{"formula": "organosilicate glass (SiCOH) with 25% of its bridges as Si-CH2-Si (Si32C16O48H32 model)", "case": "reaction Si-O + HBr → Si-Br + H-O of one molecule with one Si-O bond, mean over 3 typical bonds", "xc": "rev-vdW-DF2 on r2SCAN+rVV10 geometries", "remark": "barely checked against measurements; the glass is a bond-switching model; probably about 0.2 eV too low, to judge by coupled cluster on molecules; at some sites the attacked bond doesn't fully break", "transition-state energy relative to the gas-phase molecule and pristine glass [eV]": 1.52, "reaction barrier measured from the molecule's most stable state beside the bond [eV]": 1.40}